{"compound": "monoclinic ordered Hg₀.₁₂₅Zn₀.₈₇₅Te", "space_group": "#6", "method": "r2SCAN", "effective mass of electrons [m_e]": 0.10}
{"compound": "orthorhombic CaBr₂ (calcium bromide)", "space_group": "#58", "system": "at the lattice parameters of CaCl₂", "method": "r2SCAN", "effective mass of electrons [m_e]": 0.70}
{"compound": "trigonal ordered Hg₀.₂₅Zn₀.₇₅S", "space_group": "#156", "system": "biaxially strained by +0.75% in the (0001) plane", "method": "LDA", "effective mass of electrons [m_e]": 0.11}
{"compound": "trigonal ordered GaTe₀.₂₅Se₀.₇₅", "space_group": "#156", "system": "-1.5% [11̄00] uniaxial strain", "method": "PBE+D3(BJ)", "effective mass of electrons [m_e]": 0.10}
{"compound": "trigonal ordered Sc₀.₅Ga₀.₅N", "space_group": "#156", "method": "r2SCAN", "effective mass of electrons [m_e]": 0.23}
{"compound": "tetragonal ordered Hf₀.₂₅Zr₀.₇₅O₂", "space_group": "#115", "system": "biaxially strained by +1.6% in the (001) plane", "method": "revPBE", "effective mass of electrons [m_e]": 0.85}
{"compound": "hexagonal InB₅N₆", "space_group": "#189", "method": "LDA", "effective mass of electrons [m_e]": 0.94}
{"compound": "trigonal CsSbP₂O₈", "space_group": "#147", "system": "+1.6% [0001] uniaxial strain", "method": "optB88-vdW", "effective mass of electrons [m_e]": 1.14}
{"compound": "w-aluminum nitride", "system": "P = 3 GPa", "method": "PBE+D3(BJ)", "effective mass of electrons [m_e]": 0.31}
{"compound": "tetragonal YAgTi₂O₆", "space_group": "#121", "method": "LDA", "remark": "doubtful", "effective mass of electrons [m_e]": 0.96}
{"compound": "Zr4HfO10", "space_group": "R-3m", "method": "PBEsol", "effective mass of electrons [m_e]": 0.82}
{"compound": "rhombohedral ordered Ge₀.₃Si₀.₇", "space_group": "#160", "method": "GFN1-xTB (tight binding)", "effective mass of electrons [m_e]": 0.35}
{"compound": "tetragonal NaMnAs", "space_group": "#129", "system": "biaxially strained by +1.2% in the (110) plane", "method": "LDA", "remark": "doubtful: the gap is so narrow that the bands may be inverted", "effective mass of electrons [m_e]": 1.47}
{"compound": "hexagonal SnC (tin carbide)", "space_group": "#186", "method": "PBEsol", "effective mass of electrons [m_e]": 0.08}
{"compound": "monoclinic Sr₂SeSO₂", "space_group": "#9", "method": "PBE+D4", "effective mass of electrons [m_e]": 0.73}
{"compound": "tetragonal ordered Hf₀.₇₅Ti₀.₂₅S₂", "space_group": "#115", "method": "AM05", "effective mass of electrons [m_e]": 0.17}
{"compound": "monoclinic TaNbO₅", "space_group": "#10", "system": "[010], [100] shear strain component = +1.12%", "method": "PBEsol", "remark": "doubtful", "effective mass of electrons [m_e]": 0.41}
{"compound": "Al2B3N3P2", "space_group": "Cm", "method": "PBE", "effective mass of electrons [m_e]": 0.46}
{"compound": "NaLi2F3", "space_group": "P2/m", "system": "+0.5% biaxial strain in the (010) plane", "method": "PBE", "effective mass of electrons [m_e]": 0.73}
{"compound": "Al3As2Sb", "space_group": "P3m1", "method": "PBEsol", "effective mass of electrons [m_e]": 0.19}
{"compound": "tetragonal CsGeIBr₂", "space_group": "#123", "method": "r2SCAN+D3(BJ)", "effective mass of electrons [m_e]": 0.09}
{"compound": "hexagonal tungsten trioxide", "space_group": "#191", "method": "PBEsol", "effective mass of electrons [m_e]": 0.25, "measured": "WO3 (P21/c): electron mass 0.9 m_e (298 K, approximate value)"}
{"compound": "trigonal W₃MoS₂Se₆", "space_group": "#156", "system": "-1.2% [112̄0] uniaxial strain", "method": "GFN1-xTB (tight binding)", "remark": "doubtful", "effective mass of electrons [m_e]": 0.78}
{"compound": "LiOH", "space_group": "P4/nmm", "system": "-2% biaxial strain in the (001) plane", "method": "r2SCAN+D3(BJ)", "effective mass of electrons [m_e]": 0.70}